{"formula": "gas-phase reaction LaCp2(CF3) → LaCp2 + CF3", "xc": "PBE0-D3(BJ)", "La-C bond length to the leaving ligand in the reactant [Å]": 2.550, "total Mayer-Wiberg bond order to the leaving ligand": 0.61, "inverse compliance constant of the breaking bond [N/m]": 120, "sum of Bader atomic charges over the leaving ligand in the reactant [e]": -0.75, "non-ZPE-corrected dissociation energy to fragments in their unrelaxed geometries [kJ/mol]": 407}